monoclinic HfO<sub>2</sub> (#14), defect pair of Lu on the Hf site and S on the O site (Lu<sub>Hf</sub>–S<sub>O</sub>), charge 0, spin 1/2, on the O site with 3 Hf at a mean 2.08 Å, about C1 symmetry, nucleus: O with 3 Hf at 2.08 to 2.15 Å, 2.57 Å from the atom with the most spin
functional: r2SCAN on HSE06 geometries
remark: this charge is never the stable one
C<sub>Q</sub>(¹⁷O): -1.23 MHz
spin density integrated over the atom's Voronoi cell: 0.033 electrons

monoclinic ZrO<sub>2</sub> (#14), defect pair of Cl on the O site and Ta on the Zr site (Cl<sub>O</sub>–Ta<sub>Zr</sub>), charge 0, spin 1, on the O site with 3 Zr at a mean 2.09 Å, about C1 symmetry, nucleus: O with 3 Zr at 2.15 to 2.21 Å and 1 Ta at 2.16 Å, 2.16 Å from the atom with the most spin
functional: HSE06 hybrid DFT
remark: the sign means little, as η is near 1
C<sub>Q</sub>(¹⁷O): -0.73 MHz
η: 0.98

sapphire (Al<sub>2</sub>O<sub>3</sub>), Pt on the Al site (Pt<sub>Al</sub>), charge +2, spin 1/2, about C1 symmetry, nucleus: O with 4 Al at 1.84 to 2.05 Å, 3.46 Å from the atom with the most spin
functional: r2SCAN on HSE06 geometries
C<sub>Q</sub>(¹⁷O): 2.35 MHz
spin density integrated over the atom's Voronoi cell: 0.036 electrons